Computed values

Compound, Space group, Functional, Result
RbAg₂PSe₄, I-42m, r²SCAN+rVV10 shifted to the HSE06 gap, long-wavelength refractive index 2.52; high-frequency dielectric constant 6.37; n at 589 nm 2.78; static electronic birefringence 0.202; birefringence Δn at 589 nm 0.236; photon energy at which the direct absorption coefficient reaches 1 μm⁻¹ 2.48 eV
strontium hexagallate (SrGa₁₂O₁₉), P6₃mc, r²SCAN shifted to the HSE06 gap, long-wavelength refractive index 1.89; high-frequency dielectric constant 3.57; n at 589 nm 1.92; static electronic birefringence 0.013; birefringence Δn at 589 nm 0.011; V_d 44
C₂H₃K₂O₅P, P2₁/c, r²SCAN+rVV10 shifted to the HSE06 gap, long-wavelength refractive index 1.58; high-frequency dielectric constant 2.48; n at 589 nm 1.59; static electronic birefringence 0.055; birefringence Δn at 589 nm 0.057; V_d 67
CsRbPb₂F₆, Amm2, r²SCAN shifted to the HSE06 gap + SOC, long-wavelength refractive index 1.68; high-frequency dielectric constant 2.81; n at 589 nm 1.71; static electronic birefringence 0.023; birefringence Δn at 589 nm 0.029; V_d 25
AgScS₂, R3m, r²SCAN shifted to the HSE06 gap, long-wavelength refractive index 2.69; high-frequency dielectric constant 7.23; n at 589 nm 2.92; static electronic birefringence 0.004; birefringence Δn at 589 nm 0.016; photon energy at which the direct absorption coefficient reaches 1 μm⁻¹ 3.11 eV
C2H6O6P2Pu, P21/c, r²SCAN+rVV10 shifted to the HSE06 gap, long-wavelength refractive index 1.67; high-frequency dielectric constant 2.78; n at 589 nm 1.69; static electronic birefringence 0.040; birefringence Δn at 589 nm 0.048; V_d 33
B2 cesium auride, -, r²SCAN shifted to the HSE06 gap, long-wavelength refractive index 2.44; high-frequency dielectric constant 5.95; n at 589 nm 2.96; photon energy at which the direct absorption coefficient reaches 1 μm⁻¹ 1.84 eV; computed onset energy in excess of the band gap E_g 0.67 eV; photon energy at which the direct absorption coefficient reaches 10 μm⁻¹ 2.29 eV
Cs2PoBr4Cl2, I4/mmm, r²SCAN+rVV10 shifted to the HSE06 gap, long-wavelength refractive index 2.05; high-frequency dielectric constant 4.20; n at 589 nm 2.16; static electronic birefringence 0.125; birefringence Δn at 589 nm 0.175; V_d 12
V₂O₃F₃, P1, r²SCAN+U shifted to the HSE06 gap, long-wavelength refractive index 2.13; high-frequency dielectric constant 4.56; n at 589 nm 2.33; static electronic birefringence 0.678; birefringence Δn at 589 nm 0.888; V_d 4.9
Li2PbSiSe4, Cm, r²SCAN shifted to the HSE06 gap + SOC, long-wavelength refractive index 2.79; high-frequency dielectric constant 7.78; n at 589 nm 3.33; static electronic birefringence 0.095; birefringence Δn at 589 nm 0.157; photon energy at which the direct absorption coefficient reaches 1 μm⁻¹ 1.77 eV
C10H16FeN6O2, Cc, r²SCAN+rVV10 shifted to the HSE06 gap, long-wavelength refractive index 1.85; high-frequency dielectric constant 3.43; n at 589 nm 1.93; static electronic birefringence 0.183; birefringence Δn at 589 nm 0.224; V_d 14
TlNb(AsO₄)₂, P-3m1, r²SCAN shifted to the HSE06 gap, long-wavelength refractive index 1.88; high-frequency dielectric constant 3.53; n at 589 nm 1.93; static electronic birefringence 0.038; birefringence Δn at 589 nm 0.037; V_d 24
K3Na2SnAs3, Cmce, r²SCAN+rVV10 shifted to the HSE06 gap, long-wavelength refractive index 2.64; high-frequency dielectric constant 6.99; n at 589 nm 3.21; static electronic birefringence 0.120; birefringence Δn at 589 nm 0.258; photon energy at which the direct absorption coefficient reaches 1 μm⁻¹ 1.47 eV
CsH₃P₂O₇·H₂O, P-1, r²SCAN shifted to the HSE06 gap, long-wavelength refractive index 1.52; high-frequency dielectric constant 2.30; n at 589 nm 1.52; static electronic birefringence 0.035; birefringence Δn at 589 nm 0.036; V_d 86
RbAu(SO₄)₂, C2/m, r²SCAN shifted to the HSE06 gap, long-wavelength refractive index 1.82; high-frequency dielectric constant 3.32; n at 589 nm 1.90; static electronic birefringence 0.309; birefringence Δn at 589 nm 0.395; V_d 12
BaIrCl₆, C2/c, r²SCAN+rVV10 shifted to the HSE06 gap, long-wavelength refractive index 2.36; high-frequency dielectric constant 5.59; n at 589 nm 1.41; static electronic birefringence 0.591; birefringence Δn at 589 nm 0.900; photon energy at which the direct absorption coefficient reaches 1 μm⁻¹ 1.25 eV